| compound | space group | method | result |
|---|---|---|---|
| Hf1 Sc5 | C2/m | r²SCAN | N_3d(E_F) of Sc in states/(eV·Sc atom) 0.94; N_5d(E_F) of Hf in states/(eV·Hf atom) 1.59 |
| CaHfSb2 | R-3m | r2SCAN+rVV10 | N_3d(E_F) of Ca in states/(eV·Ca atom) 0.12; N_5d(E_F) of Hf in states/(eV·Hf atom) 0.31; N_5s(E_F) of Sb in states/(eV·Sb atom) 0.002; N_5p(E_F) of Sb in states/(eV·Sb atom) 0.13 |